{"formula": "CoSnCl₆", "sg": "R-3, #148", "xc": "DFT-r2SCAN", "E_form [eV atom⁻¹]": -1.03}
{"formula": "Be₃ZnSe₄", "sg": "P-43m, #215", "case": "under 5 GPa", "xc": "DFT-PBEsol", "remark": "without LO-TO splitting", "maximum zone-center phonon frequency (no LO-TO splitting) [cm-1]": 592}